Within transition-state theory on optB88-vdW//r²SCAN+rVV10 (no better than guessing on published processes), the initial uptake of MoCl5 after the inhibitor pyrrole (100 Pa; a layer with a one-molecule gap in each cell wherever it stays) on bare W(110) versus amorphous Si3N4 with 4.3 NH2 and 4.3 NH per nm² (precursor at 10 Pa) (remark: r2SCAN+rVV10 missed its lab check on sticking probabilities; first steps on ideal surfaces, not a film's selectivity; one patch of a glass that a learned potential made; the slab has a lower form; this approach missed its lab check on selectivity; uptake on Si3N4 is rough; uptake on W(110) is rough) is found to have a log10[uptake rate on W(110) / uptake rate on Si₃N₄] at 250 °C of 0.0 and a log10[uptake rate on W(110) / uptake rate on Si₃N₄] at 400 °C of 0.0.